Calculated properties

Compound, Space group, System, Functional, Refractive index at a wavelength of 282 nm, Double refraction for 282 nm light
silicon dibromide, Pnma, "gap: HSE06, wavelength: 282, thickness: 500", "r2SCAN with independent particles and HSE06's gap, at 282 nm", 2.16, 0.686